{"compound": "CuPt-ordered GaInSb₂", "method": "DFT (PBE)", "lattice constant a [Å]": 4.544, "c lattice constant [Å]": 22.35}
{"compound": "fluorite-type CuAl₂", "system": "Ag_Cu defect, 1 in 8", "method": "DFT (PBEsol)", "lattice constant a [Å]": 5.762, "average distance from the dopant site to its 8 nearest neighbors [Å]": 2.584, "change in average atomic volume [%]": 2.143}
{"compound": "ScIn3O6", "space_group": "R3", "system": "Cd substituting for In (site 2 of 3), 16.7% Cd", "method": "DFT (PBEsol)", "lattice constant a [Å]": 5.480, "c lattice constant [Å]": 14.57, "average distance from the dopant site to its 6 nearest neighbors [Å]": 2.278, "change in average atomic volume [%]": 1.076}
{"compound": "ZrTa2C3", "space_group": "Immm", "method": "DFT (r2SCAN)", "lattice constant a [Å]": 3.206, "b-axis length [Å]": 4.545, "c lattice constant [Å]": 9.634}
{"compound": "Sn₂TiSSe₅", "space_group": "Cm, No. 8", "method": "PBE+D3(BJ)", "lattice constant a [Å]": 19.73, "b-axis length [Å]": 3.692, "c lattice constant [Å]": 5.818, "density [g/cc]": 5.582, "⟨dNN⟩ [Å]": 2.599, "β (conventional cell) [deg]": 90.49}
{"compound": "OsNbLi₂O₆", "space_group": "R3, No. 146", "method": "DFT-LDA", "lattice constant a [Å]": 5.059, "c lattice constant [Å]": 13.50}
{"compound": "eta2-CuAl", "system": "Au_Cu defect (site 3 of 3), 1 in 15", "method": "DFT-LDA", "lattice constant a [Å]": 11.91, "b-axis length [Å]": 4.035, "c lattice constant [Å]": 6.829, "average distance from the dopant site to its 11 nearest neighbors [Å]": 2.627, "change in average atomic volume [%]": 1.942}
{"compound": "Mg2CdZnO4", "space_group": "P3m1", "method": "DFT (PBE)", "lattice constant a [Å]": 3.362, "c lattice constant [Å]": 10.92}